Calculations on Zn2BeTe3 in Imm2, no. 44 with PBEsol yield a calculated smallest direct gap of 1.880 eV.